Simulation summary

When the MnP-type rhodium monoarsenide (1 0 0) surface (8.4 Å film) is calculated with r²SCAN, the computed band gap is 0.00 eV. In experiments on bulk RhAs (B31, Pnma), the band gap is 0 eV (a metal, no gap).
When neutral antisite La on the Y sublattice in monoclinic LaNa₂Se₄Y in P2/m (32-atom cell) is calculated with GGA-PBEsol, the computed widest gap near the Fermi level is 1.893 eV and the computed gap between filled and empty levels is 1.893 eV.
When orthorhombic ordered W₀.₅Mo₀.₅Se₀.₅Te₁.₅ in Pmn2₁ is calculated with rVV10 (remark: without LO-TO splitting), the top optical phonon is 277 cm⁻¹.
When a neutral missing N atom in tetragonal AcN₄VZn₂ in I4̄2m (32-atom cell) is calculated with r²SCAN0 (remark: doubtful), the computed widest gap near the Fermi level is 2.070 eV.
When the orthorhombic CLaSc (0 1 0) surface in Pmmn (13.7 Å film) is calculated with GGA-PBEsol, the surface energy is 0.93 J/m².
When KCo2Se2 in I4/mmm is calculated with GGA-PBEsol, the bulk modulus is 49 GPa.
We ran r²SCAN on the (110) surface of Ta2Ni2GeSi in Pmc21 (9.8 Å film) and found that its density of states within about 0.2 eV of the Fermi level is 0.781 states/eV per atom.
We ran r²SCAN+SOC on the rhombohedral LuNaSe₂ (112̄0) surface in R3̄m (10.0 Å film) and found that its computed smallest direct gap is 2.055 eV.
We ran HSE on a neutral Zr-on-Fe antisite in ZrTi3Fe4 in P4/mmm (32-atom cell) (remark: doubtful) and found that its density of states within about 0.4 eV of the Fermi level is 0.325 states/eV per atom.
When trigonal MoNNb in P3m1 is calculated with r²SCAN, the lattice constant a is 3.087 Å, the lattice constant c is 4.714 Å, the density is 8.657 g/cm³, the mean distance to the nearest neighbour is 2.134 Å and the shortest distance between two atoms is 2.121 Å.
When orthorhombic Mo₂NbSi₆ in C222 is calculated with r²SCAN, the density of states within about 0.4 eV of the Fermi level is 0.257 states/eV per atom.
When the hexagonal Co₃GaSc₂ (101̄0) surface in P6₃/mmc (12.9 Å film) is calculated with HISS, the net moment is 0.65 μB per atom.
When Co substituting for Cu in BaCu2Ga5 in Immm (1 in 8) is calculated with GGA-PBEsol, the substitution energy is -0.33 eV.
When tetragonal Ge₂La₂Sc in P4/mbm is calculated with PET-OMat-S (machine-learned potential), the energy of formation is -0.79 eV per atom.
When orthorhombic InMg₂N₄P in Pmn2₁ is calculated with r²SCAN, the shear modulus (Hill average) is 85.13 GPa, the Young's modulus (Hill average) is 216.8 GPa, the Poisson's ratio (Hill average) is 0.273, the longitudinal speed of sound in a polycrystal is 7.895 km/s, the transverse speed of sound in a polycrystal is 4.410 km/s and the elastic Debye temperature is 640.7 K.
We ran N12 on neutral antisite In on the Mn sublattice (next to 4 Co and 4 Mn) in cubic CoInMn₂ in F4̄3m (32-atom cell) (remark: doubtful) and found that its density of states within about 0.4 eV of the Fermi level is 0.845 states/eV per atom, its spin polarisation near the Fermi level is 36.35 %, its net spin moment of the cell is 12.1 μB and its largest spin moment on one atom is 2.854 μB.
When Co2Cu2Al in R-3m is calculated with MACE-MPA-0 (machine-learned potential), the lowest optical phonon at the zone centre (negative if imaginary) is 68.98 cm⁻¹.
When the tetragonal Ag₄Cl₅Na (1 0 0) surface in I4/mmm (7.7 Å film) is calculated with GGA-PBEsol, the ionization potential is 5.47 eV.
When the triclinic ClCuI (1 0 0) surface in P1̄ (8.1 Å film) is calculated with r²SCAN+D4+SOC, the work function is 6.27 eV.
We ran HSEsol on the (110) surface of LiMoOsAl in F-43m (8.5 Å film) (remark: doubtful: it includes the strain energy of another functional's geometry) and found that its surface energy is 2.74 J/m².
When the tetragonal Ag₄Au (1 1 0) surface in I4/mmm (4.1 Å film) is calculated with DFT-LDA, the work function is 4.81 eV.
When a neutral Cu interstitial in Cd3HgZn2Te6 in P3m1 (36-atom cell) is calculated with DFT-LDA (remark: doubtful), the computed widest gap near the Fermi level is 0.237 eV.
When Hf2PtS6 in C2/m is calculated with HSE06@PBE, the computed band gap is 1.85 eV.
We ran vdW-DF-cx on a neutral Sn vacancy (next to 2 Si and 2 Sn) in Sn4GeSi3 in P1 (32-atom cell, from the pure elements) (remark: doubtful: it includes the strain energy of another functional's geometry) and found that its defect formation energy is 1.07 eV.
When Ta3TiC3Si in Cm is calculated with PET-OMat-S (machine-learned potential), the volume is 13.4 Å³ per atom.
We ran r²SCAN on neutral antisite vanadium on the Mo sublattice in cubic Mn₄MoV in F4̄3m (24-atom cell, from the pure elements) and found that its defect formation energy is -0.14 eV.
When the tetragonal Pt₇Si₂Zn (1 0 0) surface in I4/mmm (3.9 Å film) is calculated with MACE-MPA-0 (machine-learned potential), the surface energy is 1.61 J/m².
We ran GGA-PBEsol on S substituting for Br in Li4CuNBr2 in Immm (1 in 10) and found that its net spin moment of the cell is 1 μB and its largest spin moment on one atom is 0.113 μB.
We ran GGA-PBEsol on a neutral missing C atom in trigonal Al₂C₂La in P3̄m1 (30-atom cell, from the pure elements) and found that its defect formation energy is 1.58 eV.
We ran HSE06+D3(BJ) on a Sb-for-S substitution (site 3 of 5) in monoclinic Hf₄NbS₁₀ in C2/m (1 in 30) (remark: doubtful: the cells may differ in a second way, such as a distortion that only some of them made, so their differences needn't come from the stated change) and found that its substitution energy is 2.44 eV.
When triclinic barium bismuth oxide in P1̄ is calculated with OFR2, the density of states within about 0.4 eV of the Fermi level is 0.064 states/eV per atom.
When the orthorhombic iron diantimonide (0 0 1) surface in Pnnm (7.8 Å film) is calculated with r²SCAN (remark: doubtful: the average over energy may be far from the value at the Fermi level itself, and can even change the other way), the density of states within about 0.2 eV of the Fermi level is 0.700 states/eV per atom.